Calculated properties

Compound  Space group  Case  Theory  Remark  Result
WC-type MoN  P-6m2, No. 187  -  PET-MAD-S 1.6 (machine-learned potential)  without LO-TO splitting  ω_max(Γ) 392 1/cm
AgCd  P-6m2  -  DFT (PBE)  -  single-crystal elastic constant C13 56.47 GPa; single-crystal elastic constant C33 128.4 GPa; single-crystal elastic constant C44 27.91 GPa; Poisson's ratio (Hill) 0.362; longitudinal wave speed c_L in a polycrystal 3.263 km/s; isotropic aggregate V_S 1.516 km/s
tetragonal Cu2CN2  I4/mmm, No. 139  -  vdW-DF-cx  -  min. optical phonon freq. at Γ (imag. as negative) 31.39 1/cm
TaNbMo  P3m1  on the lattice of TaWMo  WC+SOC  -  calculated energy gap 0.0 eV